{"formula": "Th2Co2In", "sg": "P4/mbm", "xc": "r²SCAN", "largest site-resolved magnetic moment [μB]": 1.24, "magnetization [T]": 0.00, "magnitude of the spin polarization at the Fermi level [%]": 0.00, "magnetic energy difference ΔE = E_other − E_FM (lowest-energy other order) [meV per magnetic atom]": -35}
{"formula": "trigonal LiNb12C9S6", "sg": "P-31m, trigonal", "xc": "r²SCAN", "dominant facet family's share of the equilibrium crystal shape (ECS) area [%]": 75, "equilibrium crystal shape (ECS) flatness": 6.48, "elongation of the equilibrium morphology": 1, "sphericity of the Wulff shape": 0.54}
{"formula": "Ba2Cu3CoS4", "sg": "C222", "xc": "GGA-PBEsol", "ΔH_f [eV/atom]": -0.91}
{"formula": "La4Ni13", "sg": "R-3m", "xc": "r²SCAN", "remark": "the magnetic order is undecided", "magnetization M [μB per atom]": 0.00}
{"formula": "monoclinic Cu2BeSiSe2S2", "sg": "Pc, monoclinic", "xc": "HSE06 with spin-orbit coupling where it matters, averaged at 300 K, over all directions", "average hole effective mass (HSE06) [m_0]": 0.91}
{"formula": "rhombohedral CuTaO3", "sg": "R-3c, rhombohedral", "case": "neutral O-site vacancy (V_{O})", "xc": "r²SCAN", "change in net magnetic moment per vacancy [μB]": 0.00}
{"formula": "Hf3C2O2", "sg": "R-3m", "xc": "r²SCAN", "ρ_calc [g cm⁻³]": 10.45, "energy above the lowest-energy combination of other phases [meV per atom]": 174, "atomization energy per atom [eV/atom]": 7.79, "N(E_F) [per eV per atom]": 0.06}
{"formula": "triclinic OsNb3Mo2Te8", "sg": "P1, triclinic", "xc": "r²SCAN+rVV10", "ΔH_f [eV/atom]": -0.35}